First-principles data

According to r2SCAN, $\mathrm{Sn_{Sb}}$ (site 3 of 4) in Al$_3$AsSb$_2$ (#156) (1 in 12) (remark: doubtful: it includes the strain energy of another functional's geometry) has a substitutional energy of 1.28 eV.

According to PBEsol, $\mathrm{Nb_{Zr}}$ in ZrWC$_2$ (#166) (1 in 7) has a substitutional energy of 1.06 eV.

At the PBE level, $\mathrm{Sn_{Sb}}$ in layered perovskite caesium antimony bromide (1 in 4) shows a substitutional energy of 0.01 eV.

At the PBE level, Sb substituting for Se in SnGe2SeTe2 (P3m1) (1 in 4) shows a substitutional energy of 1.14 eV.

At the MACE-MPA-0 (machine-learned potential) level, $\mathrm{Zn_{Al}}$ (next to 1 As and 3 Sb) in Al$_3$BiAsSb (#156) (1 in 12) shows a substitutional energy of 0.24 eV.

According to LDA, $\mathrm{Ge_{Si}}$ in LiRh$_2$Si$_2$ (#127) (1 in 12) (remark: doubtful: it includes the strain energy of another functional's geometry) has a substitutional energy of 0.69 eV.

At the MACE-MPA-0+D3(BJ) (machine-learned potential) level, $\mathrm{Ge_{N}}$ (next to 2 Si) in Hf$_3$Si$_3$N$_8$ (#146) (1 in 16) shows a substitutional energy of 3.88 eV.

According to r2SCAN, $\mathrm{Cd_{Pt}}$ in PtAsCu$_6$ (#225) (1 in 4) (remark: doubtful) has a substitutional energy of 1.36 eV.

At the PBEsol level, O substituting for N (site 2 of 4) in YScAl4N6 (Cm) (1 in 18) shows a substitutional energy of -1.59 eV.

According to r2SCAN, Y substituting for Zr in ZrNbO4 (P-4m2) (1 in 4) has a substitutional energy of -1.51 eV.

According to PW91, Al substituting for Si (site 1 of 2) in Sn2GeSi3N8 (C2) (1 in 6) (remark: doubtful: it includes the strain energy of another functional's geometry) has a substitutional energy of 0.72 eV.

At the PBEsol level, $\mathrm{Sn_{Sb}}$ in a sheet of ordered BiSbSe$_{0.5}$Te$_{2.5}$ (1 in 4) (remark: doubtful) shows a substitutional energy of 0.06 eV.

At the PBEsol level, I substituting for Cl in alpha-CsCl (Pm-3m) (1 in 16) shows a substitutional energy of 0.85 eV.

At the optB88-vdW level, $\mathrm{Zr_{Ti}}$ in 1T-titanium(IV) selenide (1 in 9) (remark: doubtful: it includes the strain energy of another functional's geometry) shows a substitutional energy of -0.64 eV.

According to PBEsol, Sn substituting for As in Al2AsSb (P3m1) (1 in 9) has a substitutional energy of 1.56 eV.

According to PBEsol, $\mathrm{Cd_{Ga}}$ in zinc-blende gallium bismide (1 in 16) has a substitutional energy of 0.22 eV.

According to PBE, $\mathrm{Mn_{Mo}}$ (site 2 of 2) in MoN (molybdenum mononitride) (#194) (1 in 16) has a substitutional energy of 0.23 eV.

According to PBEsol, Al substituting for Si (site 1 of 2) in La2Pt3AuSi4 (C2) (1 in 12) has a substitutional energy of -0.15 eV.

At the PBE level, $\mathrm{N_{C}}$ (next to 4 Nb and 2 Ta) in Ta$_2$NbC$_3$ (#139) (1 in 15) shows a substitutional energy of -0.76 eV.

According to PET-OMat-S (machine-learned potential), $\mathrm{Al_{Cd}}$ in ordered CdSe$_{0.75}$S$_{0.25}$ (#215) (1 in 16) has a substitutional energy of -0.36 eV.

At the PBEsol level, N substituting for C (site 4 of 5) in SnSi4C5 (R3m) (1 in 15) shows a substitutional energy of -0.36 eV.

At the revPBE level, In substituting for Sn (next to 4 Sn) in Sn2SiGe3 (P3m1) (1 in 12) (remark: doubtful: it includes the strain energy of another functional's geometry) shows a substitutional energy of -0.05 eV.

At the LDA level, $\mathrm{As_{Ge}}$ in ordered Ge$_{0.25}$Si$_{0.75}$ (#38) (under +0.75% of biaxial strain in the (11-20) plane, 1 in 8) (remark: doubtful: it includes the strain energy of another functional's geometry) shows a substitutional energy of 0.34 eV.

At the MACE-MPA-0 (machine-learned potential) level, $\mathrm{Cd_{In}}$ in ordered ScIn$_{0.5}$Ga$_{0.5}$O$_3$ (#146) (1 in 4) shows a substitutional energy of 1.96 eV.

According to PBE, $\mathrm{Si_{Sb}}$ in ordered AlSb$_{0.25}$P$_{0.75}$ (#215) (1 in 4) (remark: doubtful: it includes the strain energy of another functional's geometry) has a substitutional energy of 1.10 eV.

At the PET-OMat-S (machine-learned potential) level, Cd substituting for In (next to 1 As and 3 P) in In2AlPAs2 (P3m1) (1 in 8) shows a substitutional energy of 0.66 eV.

According to SevenNet-l3i5 (machine-learned potential), $\mathrm{Ir_{Co}}$ in beta-cobalt metal (1 in 27) has a substitutional energy of 0.08 eV.

At the PBEsol level, $\mathrm{Ge_{Si}}$ (next to 5 Si and 5 Ti) in ordered Hf$_{0.25}$Ti$_{0.75}$Si$_2$ (#21) (1 in 24) shows a substitutional energy of 0.27 eV.

According to PET-OMat-S+D3(BJ) (machine-learned potential), $\mathrm{Si_{Al}}$ in ordered Ga$_{0.25}$Al$_{0.75}$N (#215) (1 in 12) has a substitutional energy of 0.63 eV.

At the PBE level, $\mathrm{Pb_{Ga}}$ in GaAlO$_3$ (#148) (1 in 8) (remark: doubtful: it includes the strain energy of another functional's geometry) shows a substitutional energy of 4.27 eV.

At the PBEsol level, O substituting for N (next to 4 Ga) in Ga3AlN2P2 (Cm) (1 in 8) shows a substitutional energy of -1.43 eV.

According to r2SCAN+rVV10, Sb substituting for Se in TaWS3Se (P3m1) (1 in 4) (remark: doubtful: it includes the strain energy of another functional's geometry) has a substitutional energy of 2.31 eV.